First-principles data

- reaction NH* + O* → OH* + N* on Si-terminated CoSi2(111) precovered with 16.1 Si per nm², 1.12 nm² of surface per periodic cell: harmonic transition-state theory on rev-vdW-DF2 (remark: this method missed its lab check on clean surfaces' barriers; the surface itself rearranges) lg(k_rev/s⁻¹) at 300 °C, site-normalised, unit coverages 5.7
- α-arsenic telluride, silicon incorporated on the arsenic sublattice (Si_As), 4i lattice site, nearest-neighbour shell of 6 Te atoms, mean separation 2.87 Å: HSE06 (remark: a charge may not be stable; this method missed its lab check on levels) zero-phonon transition energy for hole capture by the q = -1 defect 0.48 eV, dFC (hole capture, initial charge state -1) 0.12 eV, average phonon energy for hole capture in charge state -1 16 meV, lower bound on the electron–phonon coupling strength (Huang–Rhys S) for hole capture at defect charge -1 7.2, classical barrier height Eb for nonradiative h⁺ capture at q = -1 0.28 eV, peak photon energy emitted if hole capture by the -1 charge state is radiative 0.36 eV
- AlN (aluminum nitride), strontium incorporated on the aluminum sublattice (Sr_Al), defect charge of -1: r2SCAN + T-matrix (remark: not checked against measurements; the defect's scattering is probably a little low; a weak resonance can come from the cell's size) resonant frequency of phonon–defect scattering 3.3 THz
- reaction Ti(CH3CH(CH3)O)2(NH3)* → Ti(CH3CH(CH3)O)2* + NH3* on N/Ti-terminated TiN(100): harmonic transition-state theory on rev-vdW-DF2 (remark: this method missed its lab check on barriers) base-10 logarithm of the forward reaction rate constant in s⁻¹ at 200 °C 7.3, base-10 logarithm of the forward reaction rate constant in s⁻¹ at 300 °C 8.1, base-10 logarithm of the forward reaction rate constant in s⁻¹ at 400 °C 8.7, lg(k_rev/s⁻¹) at 300 °C, site-normalised, unit coverages 8.0
- amorphous InGaZnO_x (In/Ga/Zn molar ratio 10/1/1), O atom (bonded to 4 In; 3.94 Å from the defect) at an O vacancy holding one H (charge +1; as H on metal; the missing O was bonded to 4 In; nearest metals In at 2.0 Å, In at 2.3 Å, In at 2.6 Å, In at 2.7 Å and Ga at 3.4 Å): r2SCAN (remark: such values missed their lab check; a learned potential made the glass) nuclear quadrupole coupling constant C_Q of ¹⁷O 2.41 MHz, quadrupole asymmetry parameter η 0.84
- Si (silicon), interstitial copper (Cu_i), defect charge of +1: r2SCAN Cu–Si distance to the 4 nearest Si neighbors 2.42 Å, interatomic distance r between Cu and its 5th–10th closest Si atoms 2.74 Å
- the aqueous cleavage of the Ge-Te bond of GeH2(OH)-TeGeH3 (a cluster model of GeTe) by water, 3 further explicit waters, in pure water, direct path with no adduct: ωB97M-V/C-PCM//B3LYP-D4 (remark: this method missed its lab check) ΔGRC relative to isolated reactants (T = 25 °C) 17.0 kJ/mol, free energy of activation (ΔG‡) measured from the separate reactants for Ge-Te bond rupture accompanied by Ge-O bond formation and hydrogen transfer at 25 °C 70.4 kJ/mol, ΔGPC relative to isolated reactants (T = 25 °C) 62.4 kJ/mol
- an isolated pair of neutral As and Os atoms, lowest electronic state found, classical scattering by the repulsive part of the potential, by centre-of-mass energy: scalar-relativistic r2SCAN (remark: not checked against measurements) momentum-transport cross section for collisions at 100 eV 4.66 Å², momentum-transport cross section for collisions at 300 eV 3.04 Å², momentum-transport cross section for collisions at 1000 eV 1.72 Å², momentum-transport cross section for collisions at 3000 eV 0.967 Å²
- bare Ru(0001), reaction [C4H7O]* + HfI4 → I* + [C4H7O]HfI3* at a full inhibitor layer of butanal (bound by butanal → C4H7O* + ½ H2; 3.8 per nm²), 1.57 nm² cell, gas at 10 Pa: transition-state theory on optB88-vdW//r2SCAN+rVV10 (remark: not checked against measurements; from a constrained structure, not a true saddle; the top may be a constrained point on the way into the layer; with estimated vibrations) Arrhenius activation energy of the surface reaction starting from the adsorbed state at 250 °C 0.38 eV, log10[k(250 °C)/s⁻¹] for the adsorbed precursor state reacting 9.4, log10(k_−1/s⁻¹) for the reverse step at 250 °C 0.5, log₁₀ of the forward reaction rate per surface site (s⁻¹) at 250 °C, back reaction ignored 1.7
- gaseous BH3(py), name: trihydrido(pyridine)boron: binary-encounter-Bethe (BEB) theory on Hartree-Fock orbitals with an ωB97M-V threshold (remark: not checked against measurements) Maxwell-averaged electron ionisation rate coefficient ⟨σv⟩ at Te = 2 eV 3.7e-16 m³/s, Maxwell-averaged electron ionisation rate coefficient ⟨σv⟩ at Te = 3 eV 3e-15 m³/s, Maxwell-averaged electron ionisation rate coefficient ⟨σv⟩ at Te = 5 eV 1.9e-14 m³/s, Maxwell-averaged electron ionisation rate coefficient ⟨σv⟩ at Te = 10 eV 1e-13 m³/s
- the reaction SiICH3* → SiCH3* + I* on Si-terminated PtSi(011) (axes b < a < c): harmonic transition-state theory on RPBE//rev-vdW-DF2 base-10 logarithm of the forward reaction rate constant in s⁻¹ at 200 °C 10.5, base-10 logarithm of the forward reaction rate constant in s⁻¹ at 300 °C 10.8, base-10 logarithm of the forward reaction rate constant in s⁻¹ at 400 °C 11.0, lg(k_rev/s⁻¹) at 300 °C, site-normalised, unit coverages 7.2
- amorphous InGaZnO_x (In/Ga/Zn molar ratio 1/3/6), Ga atom (bonded to 4 O; 3.05 Å from the defect) at interstitial H (charge -1; as H on metal; nearest metals Zn at 1.7 Å, Zn at 1.7 Å, Ga at 2.6 Å, Zn at 2.7 Å and Ga at 3.0 Å): r2SCAN (remark: such values missed their lab check; a learned potential made the glass; usually not the lowest form at this charge) ⁷¹Ga NMR quadrupolar coupling parameter C_Q -22.5 MHz, quadrupole asymmetry parameter η 0.76